PBEsol + dilute-defect thermodynamics with r²SCAN vibrations gives the point defect Si_W in W5Si3 [I4/mcm, tetragonal] (Wyckoff site with 4 equivalent positions per conventional cell, point symmetry -42m) (remark: not checked against measurements) a log₁₀ of the thermal-equilibrium defect concentration per lattice site at 400 °C at exact stoichiometry of -8.7, a lg cd at thermal equilibrium, 400 °C, +0.2 at.% Si off stoichiometry, cd per lattice site of -2.8 and a lg cd at thermal equilibrium, 400 °C, +0.2 at.% W off stoichiometry, cd per lattice site of -11.7.